| Compound | System | Method | Remark | Calculated ⟨EIB⟩ − EV of the lowest minority-spin gap impurity band [eV] | Calculated bottom of the lowest minority-spin impurity band in the gap, above the valence band edge [eV] | Calculated upper edge of the lowest impurity band for minority spin in the forbidden gap relative to the valence-band top [eV] | Filling fraction of the lowest-lying minority-spin impurity band within the gap [%] | Cadmium share of the lowest minority-spin impurity-derived band in the band gap [%] | Percentage of the lowest-energy minority-spin dopant-induced gap band residing on atoms next to cadmium [%] |
|---|---|---|---|---|---|---|---|---|---|
| 4H-SiC (P63mc) doped with cadmium to 3.0×10²¹ cm⁻³ (6.25% of the silicon sites) | ordered array of neutral impurities on hexagonal (h) sites, 4 nearest-neighbor C, pure host's r2SCAN lattice, local symmetry 3m, spin-orbit coupling neglected | LAK on r2SCAN geometries | not checked against measurements; another form is close in energy, and other methods may prefer it; the valence band edge is ill-defined | 0.46 | 0.12 | 1.27 | 79 | 22 | 46 |